DFT results

Compound & System & Theory & Remark & Result \\
\hline
gas-phase reaction Ni(dmamp)2 + HF → NiF(dmamp) + Hdmamp & dmamp: 1-dimethylamino-2-methyl-2-propoxo & r²SCAN-D4//PBE0-D3(BJ) & not checked against measurements; the saddle lies below the separated products; a ground state's spin is unsure; the program warned about an electronic state; the reactants first form a complex; the products need a change of spin; the barrier from the reactants' complex may be much higher & single-step enthalpy of the transition state relative to separated reactants at 298 K -27.1 kJ mol⁻¹ \\
the gas-phase reaction TiCp(OMe)3 + NH3 → TiCp(NH2)(OMe)2 + MeOH & - & PBE0-D3(BJ) & not checked against measurements; the barrier from the reactants' complex may be much higher & single-step enthalpy of the transition state relative to separated reactants at 298 K 62.3 kJ mol⁻¹; entropy of the transition state relative to the separated reactants at 298 K and 1 bar, single step -176 J/(mol K) \\
gas-phase reaction SiCl3(CH2CH2CH3) + Si(OH)(CH3)(OSiH3)2 → Si(CH3)(OSiH3)2(OSiCl2(CH2CH2CH3)) + HCl & second reactant: a molecular model of a silanol beside a methyl; surface modeled: a low-k organosilicate & r²SCAN-D4//ωB97X-D3(BJ) & not checked against measurements; part of the path wasn't followed, so the barrier may be higher & 298 K activation enthalpy for the singlet channel measured from the separated-reactant asymptote 43.3 kJ mol⁻¹ \\
the gas-phase abstraction HfCl4 + H → HfCl3 + HCl & - & CCSD(T)//ωB97X-D3(BJ) & the same calculation in ωB97M-V missed its lab check on activation energies; strong spin-orbit coupling is left out; its basis overbinds saddles with such heavy atoms, so the barrier is probably too low & enthalpic barrier at 298 K from infinitely separated reactants along the doublet reaction path 74.1 kJ mol⁻¹ \\
vapor-phase conversion of MoOF4 and CO to MoF4 and CO2 via oxygen transfer & - & PBE0-D3(BJ)//ωB97X-D3(BJ) & the same calculation in ωB97M-V missed its lab check on activation energies & Δ‡H at 298 K (triplet PES, referenced to separated reactants) 286.8 kJ mol⁻¹ \\
the gas-phase reaction P(NMe2)3 + NH3 → P(NH2)(NMe2)2 + HNMe2 & - & PBE0-D3(BJ) & not checked against measurements; the barrier from the reactants' complex may be much higher & single-step enthalpy of the transition state relative to separated reactants at 298 K 177.3 kJ mol⁻¹; entropy of the transition state relative to the separated reactants at 298 K and 1 bar, single step -168 J/(mol K) \\
the gas-phase reaction Al(EtCp)Cl2 → AlHCl2 + cyclo[C(CHCH3)CHCHCHCH] & - & rev-vdW-DF2//PBE0-D3(BJ) & the same calculation in ωB97M-V missed its lab check on main-group barriers; the saddle lies below the separated products; a bond opens before this saddle, over an unknown barrier & activation enthalpy at 298 K (one step) 152.7 kJ mol⁻¹ \\
the gas-phase abstraction Cu(iPr-amd) + CH3 → Cu(CH3CH(CH2)NC(CH3)NCH(CH3)CH3) + CH4 & iPr-amd: N,N'-diisopropylacetamidinate & ωB97M-V//ωB97X-D3(BJ) & this method missed its lab check on activation energies & enthalpic barrier at 298 K from infinitely separated reactants along the doublet reaction path 37.3 kJ mol⁻¹ \\
gas-phase reaction WO2Cl2 + NH3 → WO2Cl(NH2) + HCl & - & ωB97M(2)//PBE0-D3(BJ) & not checked against measurements; the barrier from the reactants' complex may be much higher & single-step enthalpy of the transition state relative to separated reactants at 298 K 62.7 kJ mol⁻¹ \\
gas-phase reaction BMe3 + H2O → BMe2(OH) + CH4 & - & ωB97M-V//PBE0-D3(BJ) & not checked against measurements; the barrier from the reactants' complex may be much higher & single-step enthalpy of the transition state relative to separated reactants at 298 K 88.0 kJ mol⁻¹; ΔG‡ (298 K, 1 bar), one step, relative to separated reactants 137 kJ mol⁻¹; ΔG‡ (500 K, 1 bar), one step, relative to separated reactants 168 kJ mol⁻¹; ΔG‡ (700 K, 1 bar), one step, relative to separated reactants 198 kJ mol⁻¹ \\
the gas-phase reaction Ru(EtCp)Me(CO)2 + NH3 → RuMe(NH2)(CO)2 + EtCpH & - & CCSD(T)//PBE0-D3(BJ) & not checked against measurements; the saddle lies below the separated products; the barrier from the reactants' complex may be much higher & single-step enthalpy of the transition state relative to separated reactants at 298 K 167.0 kJ mol⁻¹ \\
TiI4 + SiH4 → Ti(SiH3)I3 + HI (silylation, gas phase) & - & PBE0-D3(BJ)//ωB97X-D3(BJ) & not checked against measurements & 298 K activation enthalpy for the singlet channel measured from the separated-reactant asymptote 170.2 kJ mol⁻¹ \\
gas-phase reaction MoOF4 + N2H4 → MoO(NH2NH)F3 + HF & - & ωB97M-V//ωB97X-D3(BJ) & this method missed its lab check on activation energies & 298 K activation enthalpy for the singlet channel measured from the separated-reactant asymptote -6.0 kJ mol⁻¹ \\
the gas-phase reaction AlMe2(OEt) → AlMe2(OH) + C2H4 & - & CCSD(T)//PBE0-D3(BJ) & not checked against measurements & enthalpy of activation at 298 K (one step) 271.4 kJ mol⁻¹ \\
gas-phase reaction HfCp2Cl2 + H2O → HfCp2Cl(OH) + HCl & - & ωB97M-V//PBE0-D3(BJ) & not checked against measurements; the saddle lies below the separated products; the barrier from the reactants' complex may be much higher & single-step enthalpy of the transition state relative to separated reactants at 298 K 24.0 kJ mol⁻¹; ΔG‡ (298 K, 1 bar), one step, relative to separated reactants 71 kJ mol⁻¹; ΔG‡ (500 K, 1 bar), one step, relative to separated reactants 104 kJ mol⁻¹; ΔG‡ (700 K, 1 bar), one step, relative to separated reactants 136 kJ mol⁻¹ \\
the gas-phase reaction SiH2(NHtBu)2 + NH3 → SiH2(NH2)(NHtBu) + tBuNH2 & - & PBE0-D3(BJ) & not checked against measurements; the barrier from the reactants' complex may be much higher & single-step enthalpy of the transition state relative to separated reactants at 298 K 97.9 kJ mol⁻¹; entropy of the transition state relative to the separated reactants at 298 K and 1 bar, single step -166 J/(mol K) \\
gas-phase reaction SiMe3(OiPr) → SiHMe3 + Me2CO & - & ωB97M(2)//PBE0-D3(BJ) & not checked against measurements & enthalpy of activation at 298 K (one step) 293.2 kJ mol⁻¹ \\
gas-phase reaction GeCl4 + H2S → GeCl3(SH) + HCl & - & PBE0-D3(BJ) & not checked against measurements; the barrier from the reactants' complex may be much higher & single-step enthalpy of the transition state relative to separated reactants at 298 K 108.7 kJ mol⁻¹; entropy of the transition state relative to the separated reactants at 298 K and 1 bar, single step -136 J/(mol K) \\
gas-phase reaction SiCl(CH3)3 + HCl → SiCl2(CH3)2 + CH4 & - & PW6B95-D3(BJ)//ωB97X-D3(BJ) & the same calculation in ωB97M-V missed its lab check on activation energies & 298 K activation enthalpy for the singlet channel measured from the separated-reactant asymptote 144.1 kJ mol⁻¹ \\
gas-phase reaction HfCpCl3 + HOSiH2OSiH2OH → Hf(OSiH2OSiH2OH)Cl3 + CpH & second reactant: a molecular model of a pair of neighbouring silanols; surface modeled: silica & PW6B95-D3(BJ)//ωB97X-D3(BJ) & not checked against measurements; a proton relay through the neighboring OH wasn't searched, and can be far lower; another of the model's groups binds in the highest saddle, which may lie too low & 298 K activation enthalpy for the singlet channel measured from the separated-reactant asymptote 14.0 kJ mol⁻¹ \\
gas-phase oxidative addition MoCp2 + Si2H6 → Mo(SiH3)2Cp2 & - & PBE0-D3(BJ)//ωB97X-D3(BJ) & the same calculation in ωB97M-V missed its lab check on activation energies & Δ‡H at 298 K (triplet PES, referenced to separated reactants) 29.6 kJ mol⁻¹ \\
gas-phase reaction Al(CH3)BrCl → AlBr + CH3Cl & - & ωB97M(2)//PBE0-D3(BJ) & the same calculation in ωB97M-V missed its lab check on main-group barriers; the program warned about an electronic state & activation enthalpy at 298 K (one step) 434.8 kJ mol⁻¹ \\
gas-phase reaction W(OiPr)6 + NH3 → W(NH2)(OiPr)5 + iPrOH & - & ωB97M-V//PBE0-D3(BJ) & not checked against measurements; the barrier from the reactants' complex may be much higher & single-step enthalpy of the transition state relative to separated reactants at 298 K 117.2 kJ mol⁻¹; ΔG‡ (298 K, 1 bar), one step, relative to separated reactants 166 kJ mol⁻¹; ΔG‡ (500 K, 1 bar), one step, relative to separated reactants 199 kJ mol⁻¹; ΔG‡ (700 K, 1 bar), one step, relative to separated reactants 231 kJ mol⁻¹ \\
gas-phase reaction TeH(OMe) → Te + MeOH & - & ωB97M(2)//PBE0-D3(BJ) & not checked against measurements; the products need a change of spin & enthalpy of activation at 298 K (one step) 158.6 kJ mol⁻¹ \\
the gas-phase reaction SiMe3(NC4H8) + H2O → SiMe2(NC4H8)(OH) + CH4 & NC4H8: pyrrolidino & r²SCAN-D4//PBE0-D3(BJ) & not checked against measurements; the barrier from the reactants' complex may be much higher & single-step enthalpy of the transition state relative to separated reactants at 298 K 162.9 kJ mol⁻¹ \\
gas-phase reaction Mg(EtCp)2 + H2O → Mg(EtCp)(OH) + EtCpH & - & ωB97M(2)//PBE0-D3(BJ) & not checked against measurements; the saddle lies below the separated products; the barrier from the reactants' complex may be much higher & single-step enthalpy of the transition state relative to separated reactants at 298 K 18.1 kJ mol⁻¹ \\
gas-phase reaction BiEt3 + NH3 → BiEt2(NH2) + C2H6 & - & ωB97M(2)//PBE0-D3(BJ) & not checked against measurements; the barrier from the reactants' complex may be much higher & single-step enthalpy of the transition state relative to separated reactants at 298 K 188.4 kJ mol⁻¹ \\
gas-phase reaction Rh(acac)3 + H2 → RhH(acac)2 + Hacac & acac: acetylacetonato & PBE0-D3(BJ) & not checked against measurements; oxidative addition wasn't searched & single-step enthalpy of the transition state relative to separated reactants at 298 K 158.5 kJ mol⁻¹; entropy of the transition state relative to the separated reactants at 298 K and 1 bar, single step -88 J/(mol K) \\
gas-phase reaction CH3NH2 → CH2NH + H2 & - & RPBE//PBE0-D3(BJ) & the same calculation in ωB97M-V missed its lab check on main-group barriers & activation enthalpy at 298 K (one step) 389.1 kJ mol⁻¹ \\
the gas-phase reaction AlH2(SiMe3) → AlH + SiHMe3 & - & PBE0-D3(BJ) & not checked against measurements & enthalpy of activation at 298 K (one step) 150.7 kJ mol⁻¹; Δ‡S (one step, 298 K, 1 bar) -19 J/(mol K) \\
gas-phase reaction Ge(OtBu)2 → Ge(OH)(OtBu) + Me2C=CH2 & - & CCSD(T)//PBE0-D3(BJ) & not checked against measurements & enthalpy of activation at 298 K (one step) 239.6 kJ mol⁻¹ \\
gas-phase reaction SnEt2 → SnHEt + C2H4 & - & ωB97M(2)//PBE0-D3(BJ) & not checked against measurements; the saddle lies below the separated products & enthalpy of activation at 298 K (one step) 85.4 kJ mol⁻¹ \\